Simulation summary

loss of one H atom from adsorbed CH₃CH₂OH to the Ir(111) surface, leaving CH₃CH₂O* and H*, at a PF₃ precoverage of 2.9 per nm², slab area 1.03 × 10⁻¹⁴ cm² per cell by harmonic transition-state theory on optB88-vdW//rev-vdW-DF2 (remark: the same calculation in rev-vdW-DF2 missed its lab check on clean surfaces' barriers; any barrier to entering the layer is left out) -> log10 of the reaction probability per collision from the gas (300 °C, if the layer doesn't block it) -1.3
reaction Sc(Me-amd)Cp2* → Sc(CH3NC(CH3)NCH2)Cp2* + H* on Al/Sc-terminated Al3Sc(111) precovered with 2.0 (Cp) per nm², 2.03 nm² cell, Me-amd: N,N'-dimethylacetamidinate by harmonic transition-state theory on rev-vdW-DF2 (remark: this method missed its lab check on clean surfaces' barriers; any barrier to entering the layer is left out; may be too fast, as any rise to the separated fragments isn't counted) -> log10 of the reaction probability per collision from the gas (300 °C, if the layer doesn't block it) -6.9